DD-RSH-CAM predicts that Sc on Mg's site in MgAl2O4 spinel (space group Fd-3m) has a minimum Sc–O interatomic distance in charge state +1 of 1.96 Å, an off-center displacement of Sc (charge state +1) of 0.00 Å, a minimum Sc–O interatomic distance in charge state 0 of 2.06 Å and an off-center displacement of Sc (charge state 0) of 0.01 Å.